DFT results

DFT (r2SCAN) gives the (102) surface of MnFe4SiB2 (I4/mcm) an E_vac − EF of 4.54 eV.